First-principles data

We ran r2SCAN+rVV10 on the clean NiAl(110) surface with an adsorbed Ni_3 cluster (unreacted on the surface) (remark: this method missed its lab check) and found that its energy of the heaped or upright form less the flat-lying form is 1.98 eV.
When Mn_5/NH-TiN(111) (full NH layer on the next N sites) (unreacted on the surface) is calculated with RPBE (remark: the same calculation in r2SCAN+rVV10 missed its lab check; a larger cell may hold a lower, longer shape; rests on an intact structure that is metastable against reacting with the surface; an idealized termination), the energy of the heaped or upright form less the flat-lying form is -0.83 eV.
We ran DFT (PBEsol) on Ru_5 on clean distorted-cubic TaN(100) (unreacted on the surface) (remark: the same calculation in r2SCAN+rVV10 missed its lab check; a soft, vacancy-free slab, unlike the real crystal) and found that its energy of the heaped or upright form less the flat-lying form is -0.41 eV.
We ran HSE06+D3(BJ)//r2SCAN+rVV10 on tin cluster (n = 6) on a monolayer MoS2 support (unreacted on the surface) (remark: the same calculation in r2SCAN+rVV10 missed its lab check) and found that its energy of the heaped or upright form less the flat-lying form is -0.79 eV.